Computed values

formula	symmetry	case	theory	remark	result
Mg3Zn3S4Se2	P3m1	-	GGA-PBEsol	-	incompressibility 62 GPa
Mo2S2SeTe	C2/m	-	HSE06+D3	-	a-axis length 27.07 Å; lattice parameter b 3.251 Å; length of lattice vector c 5.589 Å; ρ_calc 6.323 g/cm3; mean nearest-neighbour distance 2.450 Å; conventional unit cell angle β 98.84 deg
SrRuIrGa2	I-4m2	neutral Ru-on-Ir antisite, 25-atom cell	GGA-PBEsol	-	density of states N(E) averaged over approximately E_F ± 0.4 eV 0.789 states/eV per atom
trigonal Sn₅S₄Se₆	P3m1	-	r²SCAN+D3(BJ)	-	a-axis length 3.759 Å; length of lattice vector c 30.59 Å
trigonal HfTi₃Al₂	P3̄m1	vanadium incorporated on the Hf sublattice, substitution level 1/6	GGA-PBEsol	-	density of states N(E) averaged over approximately E_F ± 0.4 eV 1.000 states/eV per atom
AgIn	-	(100) film, about 13 Å thick (on the ordered crystal's own axes)	HSE12s	-	workfunction 3.97 eV
(101̄1) rhombohedral Ti₇Co₆ surface	R3̄m	12.5 Å slab	HSE	-	workfunction 3.50 eV
tetragonal RhSn₂	I4/mcm	-	r²SCAN	-	formation energy per atom -0.36 eV per atom
(112̄0) rhombohedral TiNbC surface	R3m	4.6 Å slab	HSE	doubtful: it includes the strain energy of another functional's geometry	γ_surf 3.14 J/m²
monoclinic Sc₃GaN₄	C2/c	-	GGA-PBEsol	-	average volume per atom 10.8 Å3/atom
(100) orthorhombic IrCo₄Al₅ surface	Cmmm	8.1 Å slab	r²SCAN+rVV10	-	density of states N(E) averaged over approximately E_F ± 0.2 eV 0.577 states/eV per atom
(112̄0) trigonal LaYCu₂Si₂ surface	P3̄m1	4.1 Å slab	r²SCAN+D3(BJ)-ATM	doubtful: the cells may differ in a second way, such as a distortion that only some of them made, so their differences needn't come from the stated change	γ_surf 1.58 J/m²